Simulation summary

clean In<sub>0.5</sub>Ga<sub>0.5</sub>As(110), P atom (bonded to 3 H, and to Ga of the surface) of intact adsorbed PH3, surface concentration Γ = 0.69 nm⁻²
functional: r²SCAN+rVV10
remark: the alloy is an ordered stand-in
bond length P-H: 1.41 Å
bond length P-Ga (to the surface): 2.49 Å
height above the adsorbate-free surface's top heavy atom: 1.5 Å